Simulation summary

[ωB97M-V/SMD//B3LYP-D4] first intermediate in the aqueous cleavage of the Si-O bond of SiF2-O in the ring SiF2O(SiH2O)2 (a cluster model of strained SiO2) by HF with H3O⁺, 3 further explicit waters, etchant at 1 mol/L, its parts already together, associative path; at this point: adduct: WBI of the Si–O bond to the leaving group = 0.53, net atomic charge of the silicon centre from intrinsic atomic orbitals = 2.00 e, IAO charge on the leaving O = -0.99 e